Q: What does r2SCAN with a full core hole give for an O atom (neighbours Zn at 1.90 Å (which has 5 O), In at 2.01 Å (4 O), In at 2.03 Å (5 O)) in amorphous InGaZnO4 of low density (4.75 g/cm³) (defect-free, quenched sample 2, 1 eV broadening, energy scale calibrated to ZnO's measured peak) (remark: not checked against measurements; a learned potential made the glass)?
A: The maximum cross-section σ_max of the 1st of 3 O K-edge absorption peaks is 1.01 Mb, the O K-edge absorption cross section at the 2nd of 3 peaks is 0.72 Mb and the O K-edge XAS peak height (absolute cross section, 3rd of 3 peaks) is 0.73 Mb.

Task: estimate the rev-vdW-DF2//r2SCAN+rVV10 result for the reaction Si2H6(g) + Cl* → SiH3* + SiH3Cl(g) (exchange with a surface group; the two bonds swap partners) at a surface Si atom on chlorine-covered silicon (110) surface (1.25 nm² cell) (remark: not checked against measurements; includes the strain of a crowded layer).
Answer: reactant adsorption energy (negative if bound) -0.27 eV and reaction energy after desorption of the gaseous product, relative to the separated reactants -0.28 eV

Task: estimate the r2SCAN+rVV10 on rescaled PBEsol geometries result for the ledge along [1-11] on the (110)-oriented surface of NiAl intermetallic (space group Pm-3m, no. 221) (unreconstructed, one layer high, from the vicinal (6 5 -1) surface with terraces 12.9 Å wide) (remark: such dipoles came out smaller than the few measured ones).
Answer: step dipole moment per repeat unit (positive when it reduces the work function) 0.276 D

Q: What does r2SCAN + Boltzmann transport give for bcc W(110) roughened by 0.5 monolayer of its own atoms on random lattice sites (mean of 2 samples, 114 Å² surface cell) (remark: this method missed its lab check)?
A: The 1 - p (0 for a specular surface) is 0.686, the direction-averaged (ρ − ρ_bulk)·d per surface of a thick film is 9.98 μΩ cm nm, the resistivity increase due to surface scattering times film thickness, per surface, for thick films carrying current along [001] is 12.88 μΩ cm nm and the resistivity increase due to surface scattering times film thickness, per surface, for thick films carrying current along [1-10] is 7.09 μΩ cm nm.

Task: estimate the DFT-HSE06 result for an interstitial Au atom in α-Al₂O₃ (space group R-3c, no. 167) (net spin 0 μB at charge +5 and 1 μB at charge +4) (remark: the same atoms are lower as another defect; one charge is never the lowest (negative U); an unsure charge correction; such values missed their lab check).
Answer: 0 K emission peak width (FWHM) for capture of a CBM electron by the +5 charge state 0.83 eV

Q: What does r2SCAN+rVV10 give for GaMe3 adsorbed on amorphous SiO2 with 4.1 Si-CH3 per nm² (coverage 0.69 per nm², intact) (remark: one small patch, and a learned potential made the glass; at best metastable, as a reacted form is lower in r2SCAN+rVV10)?
A: The min. d(Ga–O), adsorbate Ga to surface O is 2.44 Å and the largest-magnitude change in Ga-C bond length on adsorption (signed) is 0.017 Å.

Task: estimate the CCSD(T)//ωB97X-D3(BJ) result for the gas-phase reaction HfCl4 + SiH3OSiOSiH3 → Hf(SiCl(OSiH3)2)Cl3 (second reactant: a molecular model of a twofold Si, which is a silylene; surface modeled: silica) (remark: not checked against measurements; its basis overbinds saddles with such heavy atoms, so the barrier is probably too low).
Answer: enthalpy of the singlet transition state for step 2 of 2 relative to the separated reactants at 298 K -37.0 kJ mol⁻¹

Task: estimate the rev-vdW-DF2 result for cyclo-C(CH₂CH₃)CH₂CH₂CHCHCH_ads at the Mo(321) surface.
Answer: ΔZPE of adsorption -0.08 eV, Bader charge on the adsorbate (net) -0.87 e, ΔWF on adsorption, 1.11 nm² per adsorbate -0.73 eV and highest harmonic wavenumber of the adsorbate 3095 1/cm

Task: estimate the CCSD(T)//ωB97X-D3(BJ) result for the gas-phase DEA channel Si(NCO)₂ + e⁻ → Si(NCO)⁻ + NCO (remark: not checked against measurements).
Answer: reaction threshold energy from thermochemistry at 0 K 3.46 eV

Task: estimate the PBEsol ΔSCF on r2SCAN+rVV10 geometries result for a C atom (in C4F5; bonded to 2 C and F) of reacted hexafluorobutadiene (split into C4F5 (on Hf and O) and F (on Hf)) on bare monoclinic HfO2(-111) (coverage 0.76 per nm²) (remark: not checked against measurements; other products may be lower; less sure, as electrons probably drifted into a level that the hole pulls down).
Answer: core-level C 1s binding-energy shift (relative to C bonded to 2 C and F in gaseous C4F6) -0.87 eV

Q: What does PBEsol (partly with r2SCAN force constants) + T-matrix and Boltzmann transport give for a substitutional B dopant in Ge (charge -1, no free-carrier scattering, 1e20 defects/cm³, 300 K, relaxation-time approximation) (remark: the same calculation in r2SCAN missed its lab check on dopants that give free carriers; from a small supercell, whose images affect the defect strongly; the host's gap nearly or wholly closes in this functional)?
A: The phonon frequency f_50 at 50% of the accumulated κph is 1.1 THz and the MFP at the 50% point of the phonon thermal conductivity accumulation function is 690 nm.

Task: estimate the scalar-relativistic r2SCAN result for an isolated pair of neutral Ge and In atoms (lowest electronic state found, positive if the In end is positive).
Answer: dipole moment at a separation of 1.4 Å 0.57 D, dipole moment at a separation of 1.5 Å 0.78 D, dipole moment at a separation of 1.6 Å 0.98 D, dipole moment at a separation of 1.8 Å 1.34 D, dipole moment at a separation of 2 Å 0.58 D and dipole moment at a separation of 2.2 Å 0.85 D

Task: estimate the B2GP-PLYP-D3(BJ)//ωB97X-D3(BJ) result for ZrCl₂(NC₄H₈)⁺ formation from gas-phase ZrCl₃(NC₄H₈) (e⁻ + ZrCl₃(NC₄H₈) → ZrCl₂(NC₄H₈)⁺ + Cl + 2e⁻) (ligand: pyrrolidino) (remark: not checked against measurements).
Answer: reaction threshold energy from thermochemistry at 0 K 11.67 eV

Q: What does HSE06 on r2SCAN+rVV10 geometries give for cubic (zinc blende) GaN with 2.08% cation substitution by Mg and 2.08% anion substitution by O (stress-free, one quasi-random Ga47MgN47O cell) (remark: this method missed its lab check)?
A: The calculated bandgap energy (counting any defect levels) is 3.01 eV.

Q: What does ωB97M-V/C-PCM//B3LYP-D4 give for aqueous-phase scission of the germanium–silicon bond in Ge(SiH₃)₂(OH)-SiH₃ (a molecular model for SiGe) by HF (3 further explicit waters, etchant at 1 mol/L, direct path with no adduct) (remark: this method missed its lab check; ωB97M-V's barriers for Ge and SiGe are far above those from measured etch rates)?
A: The Gibbs free energy barrier at 25 °C (largest rise from the reactants or any preceding minimum) is 166.7 kJ mol⁻¹ and the lg(k/s⁻¹) per bond from Eyring theory at 25 °C and c(etchant) = 1 mol/L is -16.4.

Task: estimate the ωB97M-V//ωB97X-D3(BJ) result for the gas-phase dissociative ionization e⁻ + HfCp2(OH)2 → HfCp2(OH) + OH⁺ + 2 e⁻ (remark: not checked against measurements).
Answer: reaction threshold energy from thermochemistry at 0 K 17.83 eV